Relaxed structures from a DFT study of interstitial H in amorphous In-Ge oxide (In:Ge = 5:1)

They can include metastable forms and reference structures, such as a clean host or a free molecule. Learned potentials proposed many of the starting structures, and made any amorphous part.

A periodic cell (Ge10HIn50O95, charge +1), relaxed in r2SCAN:
156
Lattice="12.6658 0 0 0 12.6658 0 0 0 12.6658" pbc="T T T"
O 0.052 0.725 0.148
In 3.088 2.355 0.139
Ge 8.302 4.985 0.081
O 9.189 6.482 0.147
O 3.535 5.218 0.184
O 7.065 9.329 0.152
Ge 8.736 9.76 0.186
O 8.775 11.503 0.301
O 2.878 0.184 0.517
O 9.979 1.293 0.498
O 4.718 8.041 0.462
In 10.806 12.025 0.605
O 6.622 5.248 0.702
In 0.263 8.745 0.834
O 2.4 9.552 1.032
O 11.687 6.923 1.073
O 6.359 12.324 1.101
In 11.626 2.309 1.173
O 8.754 3.695 1.186
O 4.739 2.175 1.412
O 9.838 9.234 1.387
In 6.716 2.71 1.466
O 12.289 10.834 1.47
O 2.068 3.438 1.606
Ge 2.957 4.985 1.842
In 1.149 12.361 1.792
In 6.051 8.906 1.918
In 4.534 0.178 2.016
In 9.711 7.264 2.071
O 1.759 6.128 2.402
In 12.38 5.57 2.492
O 4.584 10.479 2.537
In 7.976 12.081 2.519
O 12.219 3.558 2.653
Ge 2.956 9.81 2.657
O 7.723 1.443 2.804
O 7.656 7.443 2.77
O 12.433 0.969 2.899
In 6.255 5.726 2.925
O 0.205 8.607 2.942
O 10.073 11.816 2.913
O 4.236 4.714 2.991
O 4.986 7.402 2.962
O 2.64 0.933 3.147
O 10.299 5.555 3.102
O 6.941 3.826 3.317
In 9.067 3.86 3.313
O 1.861 11.019 3.268
In 1.248 2.505 3.398
In 11.373 10.029 3.39
O 7.16 10.213 3.373
O 5.394 0.08 3.989
O 10.213 8.265 3.99
O 3.04 8.672 3.966
In 1.331 7.461 4.301
In 10.834 0.575 4.357
O 9.866 2.438 4.514
In 8.257 8.788 4.455
O 12.644 5.92 4.641
In 6.776 1.652 4.676
Ge 4.43 7.402 4.651
In 5.404 10.729 4.71
O 5.654 5.943 5.038
In 3.452 0.625 5.089
O 1.929 3.543 5.051
In 3.935 4.382 5.128
O 12.038 11.177 5.052
O 8.191 12.634 5.059
O 8.776 5.042 5.187
In 10.617 6.23 5.186
O 3.058 6.418 5.194
O 4.708 2.317 5.31
In 1.544 10.809 5.38
O 5.291 8.678 5.483
O 3.638 11.239 5.616
O 0.991 8.861 5.897
O 1.595 0.17 6.038
O 9.436 10.26 6.052
O 7.988 7.775 6.205
O 11.078 0.815 6.41
In 9.366 3.307 6.426
In 7.247 5.745 6.447
O 6.7 10.611 6.413
Ge 8.193 11.514 6.384
O 7.311 2.636 6.471
In 0.593 4.258 6.473
O 11.165 4.404 6.529
O 10.918 7.294 6.975
In 11.274 11.517 7.043
O 4.511 4.391 7.156
In 5.204 2.425 7.421
In 6.302 8.671 7.37
O 6.144 0.416 7.604
In 1.178 7.661 7.554
In 9.574 8.651 7.619
O 0.465 5.806 7.838
O 0.85 2.637 7.906
O 8.689 5.173 7.941
O 3.277 7.674 7.897
O 8.872 12.161 7.892
In 1.847 0.284 8.102
O 6.212 6.631 8.118
O 3.461 1.625 8.218
In 11.622 1.855 8.311
O 9.615 2.386 8.291
In 7.864 1.352 8.447
In 10.943 5.643 8.36
In 4.279 5.942 8.552
O 12.503 12.417 8.602
O 7.924 8.997 8.71
O 10.735 10.188 8.671
O 3.118 11.423 8.938
In 5.24 11.821 8.926
O 5.287 9.65 8.978
O 1.088 9.047 9.086
O 6.335 2.604 9.229
In 3.202 9.251 9.269
In 2.388 2.922 9.48
O 11.433 3.935 9.468
O 2.765 4.959 9.499
In 7.852 5.903 9.68
O 9.947 6.872 9.867
In 9.297 11.441 9.903
In 12.314 10.05 10.169
O 1.662 0.957 10.335
O 7.214 11.23 10.329
O 8.53 0.809 10.481
O 11.659 1.67 10.484
O 5.766 4.865 10.492
In 6.786 9.19 10.492
H 9.47 8.612 10.745
Ge 5.719 3.12 10.769
O 3.743 7.295 10.809
O 4.937 12.613 10.848
Ge 0.034 0.286 10.986
O 4.014 2.734 11.011
Ge 12.337 3.974 10.958
O 6.931 7.218 10.984
O 8.539 4.315 11.134
O 12.661 5.735 11.052
O 9.142 9.463 11.112
O 11.081 11.763 11.083
O 0.916 11.367 11.225
In 2.964 11.989 11.158
In 9.672 2.369 11.309
O 1.336 3.511 11.343
In 2.11 5.83 11.253
O 3.471 9.909 11.269
In 11.035 6.856 11.684
O 11.786 8.802 11.721
In 6.824 0.068 11.789
O 6.71 2.317 12.008
In 5.308 6.313 11.991
O 11.189 3.7 12.274
Ge 3.232 8.504 12.294
O 1.707 7.602 12.352

A periodic cell (Ge10HIn50O95, charge +1), relaxed in HSE06:
156
Lattice="12.6658 0 0 0 12.6658 0 0 0 12.6658" pbc="T T T"
O 0.065 0.721 0.142
Ge 8.296 4.973 0.086
In 3.172 2.308 0.197
O 3.536 5.243 0.19
O 9.207 6.45 0.157
O 7.086 9.325 0.151
Ge 8.75 9.761 0.182
O 8.809 11.493 0.34
O 2.894 0.163 0.537
O 10.014 1.294 0.5
O 4.722 8.051 0.455
In 10.827 12.029 0.596
O 6.63 5.277 0.695
In 0.269 8.739 0.84
O 2.402 9.535 1.032
In 11.66 2.315 1.142
O 11.686 6.927 1.079
O 6.39 12.313 1.091
O 8.74 3.689 1.196
O 9.845 9.212 1.369
O 4.782 2.121 1.473
In 6.745 2.678 1.488
O 12.29 10.853 1.485
O 2.117 3.417 1.594
Ge 2.958 4.984 1.835
In 1.148 12.376 1.824
In 6.058 8.904 1.899
In 4.568 0.12 2.017
In 9.713 7.262 2.066
O 1.751 6.097 2.407
In 12.372 5.585 2.498
O 4.59 10.47 2.522
In 7.997 12.068 2.512
O 12.262 3.575 2.592
Ge 2.964 9.805 2.645
O 7.702 1.412 2.838
O 7.666 7.436 2.762
O 12.429 0.994 2.901
In 6.253 5.722 2.913
O 0.216 8.617 2.939
O 4.229 4.725 2.994
O 5.023 7.408 2.964
O 10.077 11.816 2.956
O 2.616 0.941 3.149
O 10.293 5.563 3.111
O 6.952 3.838 3.295
In 9.057 3.886 3.321
O 1.886 11.019 3.262
In 1.252 2.525 3.39
In 11.389 10.031 3.4
O 7.161 10.207 3.366
O 3.053 8.648 3.926
O 5.382 0.057 3.991
O 10.204 8.286 3.98
In 10.813 0.609 4.338
In 1.345 7.461 4.293
In 8.248 8.769 4.42
O 9.866 2.469 4.508
O 12.628 5.958 4.619
Ge 4.447 7.394 4.641
In 6.759 1.611 4.703
In 5.419 10.714 4.715
O 1.896 3.571 5.046
O 5.664 5.945 5.03
In 3.447 0.598 5.063
In 3.92 4.375 5.117
O 12.09 11.113 5.069
O 8.169 12.631 5.084
O 8.771 5.061 5.198
In 10.622 6.235 5.19
O 3.076 6.42 5.181
O 4.687 2.29 5.321
In 1.569 10.785 5.374
O 5.276 8.674 5.492
O 3.646 11.219 5.578
O 1.049 8.836 5.898
O 1.636 0.133 6.061
O 9.463 10.298 6.083
O 7.974 7.815 6.188
O 11.075 0.775 6.374
In 9.346 3.325 6.415
In 7.255 5.794 6.442
O 6.712 10.607 6.41
Ge 8.198 11.519 6.405
O 7.301 2.613 6.473
In 0.574 4.251 6.496
O 11.152 4.423 6.517
O 10.859 7.292 6.979
In 11.311 11.498 7.015
O 4.485 4.378 7.134
In 5.171 2.42 7.428
In 6.293 8.684 7.373
O 6.111 0.424 7.637
In 1.189 7.668 7.567
In 9.566 8.694 7.599
O 0.44 5.831 7.811
O 0.817 2.655 7.916
O 8.658 5.185 7.948
O 3.265 7.676 7.933
O 8.819 12.174 7.923
In 1.855 0.285 8.112
O 6.184 6.642 8.091
O 3.429 1.656 8.245
O 9.617 2.365 8.234
In 11.611 1.827 8.291
In 7.846 1.376 8.441
In 10.916 5.652 8.354
In 4.264 5.933 8.508
O 12.508 12.428 8.562
O 7.921 8.985 8.699
O 10.739 10.209 8.669
O 3.122 11.428 8.946
In 5.231 11.821 8.946
O 5.291 9.664 8.991
O 1.084 9.069 9.072
O 6.301 2.596 9.239
In 3.198 9.262 9.277
In 2.366 2.929 9.507
O 11.402 3.95 9.46
O 2.79 4.959 9.511
In 7.86 5.896 9.698
O 9.945 6.849 9.89
In 9.305 11.474 9.904
In 12.307 10.048 10.169
O 1.654 0.955 10.34
O 7.24 11.228 10.365
O 8.518 0.837 10.482
O 11.637 1.644 10.456
O 5.778 4.86 10.515
In 6.811 9.195 10.479
H 9.473 8.62 10.746
Ge 5.709 3.125 10.781
O 3.732 7.298 10.835
Ge 12.315 4.02 10.931
O 4.926 12.583 10.866
Ge 0.032 0.297 10.984
O 12.652 5.766 11.045
O 6.92 7.225 10.959
O 4.007 2.742 11.053
O 8.527 4.296 11.148
O 9.159 9.47 11.113
O 11.076 11.765 11.084
O 0.899 11.379 11.195
In 2.946 11.98 11.166
In 9.689 2.357 11.315
O 1.297 3.542 11.3
In 2.111 5.825 11.256
O 3.425 9.9 11.27
In 11.034 6.875 11.693
O 11.808 8.804 11.724
In 6.811 0.077 11.782
O 6.673 2.309 12.028
In 5.31 6.325 11.983
O 11.191 3.686 12.246
Ge 3.227 8.489 12.294
O 1.708 7.585 12.371

A periodic cell (Ge10HIn50O95, charge -1), relaxed in r2SCAN:
156
Lattice="12.6658 0 0 0 12.6658 0 0 0 12.6658" pbc="T T T"
In 2.991 2.117 0.025
Ge 8.282 4.989 0.094
O 3.511 5.275 0.145
O 9.137 6.508 0.128
O 0.074 0.685 0.246
O 7.135 9.345 0.214
Ge 8.812 9.83 0.188
O 4.771 8.027 0.438
O 8.807 11.576 0.425
O 10.021 1.341 0.62
In 10.866 12.07 0.626
O 2.918 12.614 0.628
O 6.598 5.256 0.691
In 0.275 8.664 0.88
O 11.629 6.919 1.025
O 2.419 9.424 1.1
In 11.73 2.34 1.169
O 8.698 3.686 1.196
O 6.39 12.29 1.165
O 4.706 2.08 1.307
In 6.654 2.688 1.511
O 2.085 3.326 1.514
O 9.843 9.256 1.459
O 12.314 10.786 1.478
Ge 2.95 4.889 1.769
In 6.107 8.879 1.939
In 1.164 12.309 1.873
In 4.551 0.12 2.034
In 9.692 7.251 2.063
In 12.357 5.57 2.449
O 1.756 6.013 2.395
O 4.612 10.405 2.589
In 8.032 12.066 2.563
O 12.276 3.555 2.69
Ge 2.983 9.742 2.707
O 7.657 7.416 2.805
O 7.714 1.437 2.856
O 4.24 4.645 2.931
In 6.248 5.708 2.892
O 10.111 11.841 2.949
O 12.493 0.962 2.968
O 4.984 7.385 2.958
O 0.192 8.505 2.975
O 2.689 0.908 3.128
O 10.276 5.508 3.072
O 6.936 3.82 3.32
In 9.074 3.771 3.328
In 11.348 9.98 3.324
O 1.892 10.952 3.311
In 1.307 2.484 3.406
O 7.192 10.185 3.433
O 5.416 0.026 4.017
O 10.207 8.209 4.003
O 3.038 8.602 4.013
In 10.946 0.537 4.439
In 1.32 7.389 4.394
In 8.282 8.763 4.534
O 9.901 2.387 4.593
O 12.622 5.844 4.632
Ge 4.426 7.372 4.649
In 6.809 1.568 4.749
In 5.403 10.678 4.75
O 12.029 11.153 4.924
O 1.971 3.554 5.037
O 5.657 5.9 5.007
In 3.496 0.59 5.056
In 3.979 4.33 5.09
O 8.215 12.578 5.133
O 8.768 5.012 5.167
In 10.596 6.208 5.165
O 3.092 6.348 5.206
O 4.747 2.274 5.333
In 1.516 10.783 5.423
O 5.303 8.623 5.511
O 3.629 11.205 5.656
O 1.641 0.309 5.915
O 1.004 8.761 5.931
O 9.469 10.205 6.136
O 7.997 7.73 6.27
In 0.626 4.343 6.424
In 7.213 5.722 6.426
O 6.711 10.573 6.43
O 11.248 0.659 6.54
O 7.31 2.571 6.52
In 9.337 3.339 6.478
O 11.172 4.406 6.549
Ge 8.221 11.453 6.46
O 10.921 7.287 6.94
In 11.291 11.315 6.95
O 4.551 4.346 7.136
In 6.338 8.665 7.408
O 0.717 10.992 7.448
In 5.17 2.362 7.47
O 6.11 0.378 7.671
O 0.511 5.893 7.8
In 1.028 7.867 7.82
O 0.837 2.82 7.939
O 8.579 5.054 7.899
O 3.205 7.707 7.924
In 9.633 8.505 7.881
In 1.893 0.166 7.975
H 0.886 10.216 8.013
O 8.828 12.114 7.979
O 6.167 6.631 8.106
O 3.401 1.586 8.3
O 9.635 2.304 8.255
In 11.069 5.652 8.344
In 11.654 1.954 8.396
In 7.874 1.312 8.49
In 4.22 5.934 8.455
O 7.95 9.164 8.688
O 10.803 10.219 8.725
O 3.171 11.381 9.024
O 0.097 0.266 9.108
O 5.373 9.602 9.074
In 5.328 11.771 9.063
O 6.333 2.553 9.262
In 3.347 9.185 9.342
In 2.342 2.924 9.528
O 11.287 3.957 9.501
O 2.783 4.961 9.486
In 7.798 5.787 9.652
O 9.889 6.886 9.657
In 9.316 11.396 9.991
In 12.334 10.086 10.233
O 7.182 11.259 10.377
O 8.56 0.813 10.548
O 5.837 4.836 10.484
In 7.025 9.156 10.572
O 11.705 1.902 10.75
Ge 5.73 3.1 10.8
O 3.712 7.301 10.802
O 1.878 1.187 10.937
O 12.478 5.845 10.938
O 6.945 7.163 10.949
O 4.947 12.646 10.947
Ge 0.115 0.414 10.978
O 4.027 2.835 11.04
Ge 12.196 4.039 10.998
O 11.122 11.854 11.111
O 8.562 4.311 11.157
In 2.008 5.813 11.21
O 9.2 9.524 11.18
O 0.955 11.425 11.171
In 2.998 11.942 11.223
O 1.243 3.722 11.31
O 3.38 9.857 11.322
In 9.644 2.378 11.461
In 10.86 7.035 11.567
O 11.857 8.836 11.752
In 6.858 0.073 11.865
In 5.291 6.292 11.943
O 6.75 2.323 12.04
Ge 3.234 8.429 12.34
O 11.153 3.846 12.419
O 1.691 7.549 12.356

A periodic cell (Ge10HIn50O95, charge -1), relaxed in HSE06:
156
Lattice="12.6658 0 0 0 12.6658 0 0 0 12.6658" pbc="T T T"
In 3.034 2.085 0.035
Ge 8.285 4.971 0.104
O 3.513 5.296 0.146
O 9.162 6.475 0.133
O 0.081 0.672 0.24
O 7.153 9.339 0.214
Ge 8.822 9.831 0.19
O 4.771 8.025 0.439
O 8.841 11.566 0.457
O 10.048 1.336 0.614
In 10.89 12.07 0.593
O 2.924 12.597 0.643
O 6.614 5.285 0.686
In 0.272 8.65 0.888
O 11.636 6.908 1.041
In 11.751 2.332 1.148
O 2.413 9.398 1.111
O 8.693 3.68 1.216
O 6.41 12.275 1.158
O 4.73 2.044 1.325
O 9.846 9.234 1.447
In 6.667 2.664 1.53
O 2.124 3.309 1.496
O 12.306 10.798 1.486
Ge 2.948 4.886 1.756
In 6.105 8.88 1.921
In 1.161 12.315 1.89
In 4.571 0.089 2.03
In 9.701 7.243 2.058
O 1.749 5.984 2.393
In 12.359 5.57 2.465
O 12.307 3.557 2.643
O 4.607 10.39 2.583
In 8.046 12.06 2.56
Ge 2.979 9.738 2.706
O 7.665 7.409 2.788
O 7.678 1.411 2.886
O 4.23 4.653 2.926
In 6.243 5.708 2.877
O 12.497 0.974 2.973
O 5.013 7.391 2.963
O 0.188 8.513 2.978
O 10.102 11.838 2.996
O 2.679 0.912 3.129
O 10.279 5.513 3.088
O 6.943 3.836 3.296
In 9.062 3.795 3.345
In 11.351 9.989 3.328
O 1.897 10.949 3.308
In 1.316 2.495 3.387
O 7.187 10.176 3.426
O 5.402 0.002 4.014
O 10.196 8.223 3.998
O 3.036 8.573 3.982
In 10.943 0.557 4.432
In 1.316 7.406 4.409
In 8.261 8.733 4.487
O 9.896 2.408 4.59
O 12.614 5.871 4.632
Ge 4.431 7.362 4.639
In 5.405 10.661 4.75
In 6.796 1.522 4.779
O 12.045 11.141 4.925
In 3.496 0.57 5.036
O 1.942 3.576 5.018
O 5.651 5.893 4.996
In 3.96 4.317 5.068
O 8.761 5.028 5.181
In 10.592 6.215 5.171
O 3.098 6.353 5.21
O 8.194 12.565 5.16
O 4.738 2.249 5.343
In 1.517 10.788 5.425
O 5.279 8.618 5.515
O 3.625 11.189 5.619
O 1.677 0.297 5.943
O 1.014 8.772 5.939
O 7.981 7.753 6.239
O 9.485 10.223 6.175
In 0.611 4.366 6.42
In 7.202 5.762 6.42
O 6.711 10.565 6.428
O 11.246 0.655 6.519
O 7.307 2.545 6.524
In 9.319 3.359 6.479
Ge 8.217 11.446 6.48
O 11.156 4.437 6.554
O 10.886 7.288 6.945
In 11.307 11.327 6.937
O 4.484 4.321 7.108
In 6.336 8.669 7.402
In 5.148 2.358 7.478
O 0.718 11.008 7.45
O 6.088 0.385 7.701
O 0.505 5.931 7.778
In 0.967 7.916 7.841
In 9.642 8.562 7.839
O 0.823 2.886 7.942
O 8.501 5.048 7.902
In 1.926 0.146 7.989
O 6.085 6.648 8.047
O 3.121 7.742 7.975
H 0.868 10.244 8.025
O 8.783 12.12 8.002
O 9.646 2.292 8.218
O 3.38 1.604 8.318
In 4.144 5.953 8.342
In 11.666 1.975 8.381
In 11.091 5.671 8.354
In 7.868 1.334 8.482
O 7.951 9.117 8.677
O 10.801 10.251 8.722
O 3.191 11.368 9.035
O 0.135 0.324 9.091
O 5.396 9.613 9.079
In 5.34 11.77 9.088
O 6.314 2.547 9.268
In 3.392 9.185 9.379
In 2.338 2.938 9.533
O 11.285 3.967 9.497
O 2.827 4.968 9.503
In 7.817 5.768 9.678
O 9.901 6.848 9.68
In 9.328 11.43 9.999
In 12.343 10.039 10.218
O 7.196 11.262 10.393
O 8.559 0.83 10.548
O 5.892 4.822 10.537
In 7.066 9.159 10.562
O 11.709 1.898 10.739
Ge 5.739 3.097 10.813
O 3.711 7.319 10.827
O 12.488 5.843 10.944
O 6.941 7.171 10.914
Ge 0.125 0.418 10.958
O 1.889 1.183 10.963
Ge 12.198 4.045 10.984
O 4.939 12.614 10.968
O 4.038 2.835 11.057
O 0.946 11.426 11.113
O 11.133 11.864 11.096
O 8.577 4.285 11.178
In 2.02 5.813 11.209
O 9.204 9.559 11.18
In 2.985 11.933 11.234
O 1.24 3.731 11.27
O 3.348 9.852 11.34
In 9.668 2.364 11.462
In 10.876 7.019 11.576
O 11.855 8.827 11.764
In 6.847 0.075 11.862
In 5.301 6.303 11.927
O 6.734 2.303 12.057
O 11.172 3.826 12.404
O 1.688 7.538 12.363
Ge 3.228 8.416 12.351

A periodic cell (Ge10HIn50O95, charge -1), relaxed in r2SCAN:
156
Lattice="12.6658 0 0 0 12.6658 0 0 0 12.6658" pbc="T T T"
In 2.985 2.129 0.01
Ge 8.28 4.949 0.09
O 3.489 5.261 0.117
O 9.109 6.489 0.106
O 0.027 0.729 0.207
O 7.097 9.334 0.188
Ge 8.772 9.824 0.161
O 4.762 7.981 0.397
O 8.759 11.57 0.395
O 9.972 1.361 0.476
In 10.815 12.094 0.577
O 2.881 12.639 0.627
O 6.588 5.234 0.673
In 0.256 8.634 0.843
O 11.596 6.909 0.99
In 11.634 2.36 1.133
O 2.4 9.326 1.106
O 8.703 3.693 1.234
O 6.353 12.318 1.162
O 4.686 2.098 1.313
O 9.801 9.242 1.434
O 12.268 10.784 1.411
In 6.654 2.677 1.51
O 2.048 3.327 1.489
Ge 2.903 4.896 1.742
In 1.093 12.327 1.816
In 6.072 8.873 1.915
In 4.513 0.142 2.042
In 9.638 7.236 2.048
In 12.313 5.57 2.433
O 1.715 6.025 2.366
In 7.988 12.06 2.536
O 12.221 3.551 2.648
O 4.579 10.401 2.575
Ge 2.961 9.716 2.696
In 6.192 5.71 2.847
O 7.595 7.413 2.784
O 7.745 1.444 2.855
O 4.204 4.656 2.892
O 4.897 7.41 2.927
O 10.073 11.855 2.886
O 12.432 0.95 2.96
O 0.15 8.504 2.959
O 10.237 5.521 3.076
O 2.658 0.913 3.15
In 11.268 9.976 3.228
O 1.863 10.96 3.218
O 6.898 3.823 3.321
In 1.242 2.478 3.382
In 9.04 3.786 3.376
O 7.171 10.181 3.396
O 5.436 0.048 4.006
O 10.15 8.212 3.977
O 2.966 8.659 4.084
In 1.23 7.417 4.43
In 10.835 0.515 4.453
In 8.222 8.751 4.532
O 12.573 5.804 4.594
Ge 4.391 7.39 4.631
In 6.844 1.56 4.75
O 9.896 2.421 4.663
In 5.39 10.706 4.73
O 12.02 11.112 4.816
O 1.941 3.546 5.008
In 3.952 4.329 5.04
O 5.621 5.926 4.956
In 3.5 0.678 5.073
O 8.31 12.57 5.106
O 8.73 5.035 5.186
In 10.559 6.227 5.187
O 3.07 6.347 5.185
O 4.771 2.309 5.31
In 1.479 11.017 5.284
O 5.3 8.643 5.466
O 3.606 11.282 5.612
O 1.612 0.387 5.93
O 9.543 10.174 6.136
O 7.995 7.712 6.278
O 6.788 10.54 6.328
In 0.602 4.377 6.395
In 7.117 5.727 6.415
Ge 8.303 11.422 6.422
O 11.253 0.505 6.54
O 7.314 2.518 6.536
In 9.315 3.418 6.561
O 11.143 4.518 6.598
O 11.002 7.368 6.929
In 11.47 11.148 6.927
O 4.546 4.354 7.08
In 1.089 8.015 7.183
O 0.834 10.514 7.218
In 6.316 8.688 7.39
In 5.121 2.352 7.467
O 6.039 0.351 7.636
O 0.646 5.996 7.729
O 3.176 7.827 7.779
O 0.741 2.888 7.94
O 8.376 4.962 7.884
In 9.61 8.476 7.881
In 1.915 12.576 7.94
O 8.76 12.092 7.975
O 6.06 6.675 8.062
O 3.319 1.523 8.199
In 11.665 1.814 8.305
O 9.649 2.251 8.256
In 4.085 5.999 8.291
In 7.836 1.295 8.424
In 11.301 5.759 8.404
O 7.937 9.195 8.669
O 10.798 10.184 8.727
O 0.119 0.08 9.047
O 5.341 9.596 9.06
O 3.175 11.329 9.069
In 5.33 11.759 9.082
O 6.284 2.498 9.252
In 3.287 9.155 9.34
O 2.817 4.911 9.429
O 0.977 8.724 9.352
In 2.308 2.871 9.452
O 11.191 3.991 9.496
In 7.763 5.736 9.647
O 9.884 6.875 9.597
In 9.266 11.369 9.94
H 0.84 7.997 9.985
In 12.258 10.197 10.255
O 7.148 11.238 10.39
O 8.519 0.797 10.488
O 5.858 4.793 10.501
In 6.985 9.136 10.545
O 11.731 1.854 10.589
O 3.699 7.282 10.741
Ge 5.704 3.066 10.792
O 12.465 5.909 10.804
Ge 0.134 0.416 10.949
O 1.864 1.18 10.894
Ge 12.183 4.096 10.925
O 6.942 7.143 10.917
O 3.992 2.817 11.006
O 4.929 12.647 10.956
O 8.559 4.285 11.148
O 11.065 11.869 11.08
O 1.215 3.738 11.238
In 2.049 5.765 11.154
O 9.178 9.498 11.163
O 0.936 11.436 11.238
In 2.993 11.922 11.244
In 9.684 2.373 11.265
O 3.382 9.838 11.333
In 10.805 7.057 11.54
O 11.852 8.826 11.711
In 6.858 0.08 11.858
In 5.289 6.262 11.9
O 6.72 2.304 12.041
O 11.16 3.839 12.336
O 1.666 7.524 12.27
Ge 3.22 8.392 12.313

A periodic cell (Ge10HIn50O95, charge -1), relaxed in HSE06:
156
Lattice="12.6658 0 0 0 12.6658 0 0 0 12.6658" pbc="T T T"
In 3.032 2.093 0.012
Ge 8.277 4.945 0.094
O 3.506 5.262 0.107
O 9.138 6.463 0.108
O 0.038 0.718 0.204
O 7.113 9.328 0.186
Ge 8.779 9.829 0.162
O 4.757 7.983 0.4
O 8.788 11.565 0.426
O 10.008 1.359 0.512
In 10.834 12.097 0.569
O 2.889 12.616 0.633
O 6.601 5.266 0.664
In 0.262 8.611 0.858
O 11.607 6.901 1.012
In 11.681 2.36 1.117
O 2.391 9.31 1.11
O 6.363 12.285 1.149
O 8.692 3.685 1.231
O 4.713 2.053 1.32
O 9.803 9.226 1.421
O 12.264 10.798 1.42
In 6.66 2.664 1.523
O 2.094 3.293 1.469
Ge 2.911 4.877 1.72
In 1.099 12.328 1.827
In 6.067 8.873 1.896
In 4.531 0.107 2.038
In 9.657 7.23 2.04
O 1.717 5.992 2.312
In 12.34 5.577 2.456
In 7.996 12.051 2.53
O 12.269 3.556 2.611
O 4.569 10.384 2.57
Ge 2.95 9.71 2.693
In 6.185 5.709 2.842
O 7.608 7.402 2.761
O 7.693 1.414 2.875
O 4.198 4.655 2.89
O 4.933 7.411 2.936
O 10.064 11.854 2.928
O 12.452 0.958 2.966
O 0.144 8.519 2.967
O 2.662 0.908 3.144
O 10.248 5.519 3.079
In 11.269 9.988 3.231
O 1.861 10.953 3.221
O 6.915 3.844 3.286
In 1.266 2.481 3.367
In 9.035 3.804 3.37
O 7.161 10.17 3.388
O 5.425 0.019 4.005
O 10.14 8.228 3.966
O 2.961 8.618 4.039
In 10.847 0.531 4.447
In 1.183 7.505 4.513
In 8.198 8.711 4.473
O 9.881 2.425 4.633
O 12.576 5.85 4.589
Ge 4.381 7.378 4.621
In 5.386 10.683 4.731
In 6.834 1.512 4.778
O 12.026 11.104 4.82
In 3.514 0.657 5.049
O 1.917 3.566 4.993
In 3.932 4.328 5.034
O 5.616 5.912 4.956
O 8.284 12.557 5.14
O 8.731 5.043 5.185
In 10.561 6.22 5.175
O 3.065 6.351 5.187
O 4.766 2.288 5.319
In 1.471 11.052 5.288
O 5.263 8.636 5.47
O 3.598 11.266 5.575
O 1.655 0.401 5.94
O 7.966 7.742 6.237
O 9.558 10.197 6.189
O 6.776 10.536 6.335
In 0.597 4.385 6.398
In 7.132 5.764 6.401
Ge 8.29 11.412 6.448
O 11.261 0.52 6.522
O 7.312 2.506 6.531
In 9.302 3.419 6.536
O 11.139 4.511 6.571
O 10.932 7.339 6.924
In 11.478 11.179 6.93
O 4.464 4.318 7.075
In 1.109 8 7.225
O 0.836 10.596 7.226
In 6.302 8.686 7.381
In 5.093 2.342 7.475
O 6.024 0.361 7.668
O 0.605 5.997 7.73
O 3.16 7.818 7.833
In 9.617 8.531 7.847
O 0.742 2.914 7.937
O 8.361 4.978 7.878
In 1.917 12.576 7.947
O 6.021 6.675 8.009
O 8.72 12.097 8.001
O 3.303 1.527 8.232
O 9.654 2.245 8.206
In 11.668 1.85 8.303
In 4.073 5.982 8.258
In 7.832 1.318 8.422
In 11.26 5.752 8.378
O 7.928 9.149 8.654
O 10.803 10.21 8.733
O 0.135 0.153 9.044
O 5.352 9.604 9.062
O 3.183 11.327 9.071
In 5.328 11.757 9.094
O 6.273 2.507 9.249
O 2.837 4.923 9.448
O 0.96 8.741 9.353
In 3.308 9.16 9.36
In 2.306 2.887 9.457
O 11.21 3.997 9.475
O 9.899 6.857 9.621
In 7.805 5.731 9.663
H 0.837 8.012 9.977
In 9.266 11.411 9.956
In 12.228 10.187 10.285
O 7.152 11.246 10.4
O 8.516 0.822 10.5
O 5.892 4.795 10.522
In 7.017 9.142 10.531
O 11.717 1.856 10.6
Ge 5.713 3.075 10.793
O 12.474 5.895 10.84
O 3.702 7.295 10.768
Ge 0.147 0.438 10.937
O 1.875 1.183 10.918
Ge 12.182 4.095 10.912
O 6.942 7.151 10.881
O 4.008 2.82 11.017
O 4.915 12.623 10.964
O 11.058 11.875 11.081
O 1.209 3.737 11.204
O 8.567 4.27 11.162
In 2.058 5.757 11.169
O 9.177 9.541 11.159
O 0.921 11.451 11.193
In 2.977 11.912 11.243
In 9.689 2.358 11.319
O 3.351 9.834 11.342
In 10.83 7.032 11.551
O 11.851 8.811 11.732
In 6.83 0.083 11.853
In 5.301 6.279 11.886
O 6.704 2.297 12.048
O 11.167 3.816 12.322
O 1.667 7.517 12.271
Ge 3.216 8.383 12.316
